Calculated properties

compound  case  functional  average DOS within approximately ±0.4 eV of the Fermi level [states/eV per atom]
θ-CuGa2  Pt substituting for Cu (Pt_Cu), 12.5% Pt-doped, under -0.75% (001) epitaxial strain  WC  0.266